gas-phase dissociative electron attachment e⁻ + HfCl3(Me-amd) → HfCl3⁻ + Me-amd, Me-amd: N,N'-dimethylacetamidinato by B2GP-PLYP-D3(BJ)//ωB97X-D3(BJ) (remark: not checked against measurements) => thermochemical threshold at 0 K 4.11 eV
gas-phase dissociative electron attachment e⁻ + ZnCl(OiPr) → ZnCl⁻ + OiPr by ωB97M-V//ωB97X-D3(BJ) (remark: not checked against measurements) => thermochemical threshold at 0 K 1.42 eV
gas-phase dissociative electron attachment e⁻ + SiMe2Et → SiMeEt + CH3⁻ by CCSD(T)//ωB97X-D3(BJ) (remark: not checked against measurements) => thermochemical threshold at 0 K 2.58 eV
the gas-phase dissociative ionization e⁻ + GeF2I2 → GeF2I + I⁺ + 2 e⁻ by CCSD(T)//ωB97X-D3(BJ) (remark: not checked against measurements) => thermochemical threshold at 0 K 12.80 eV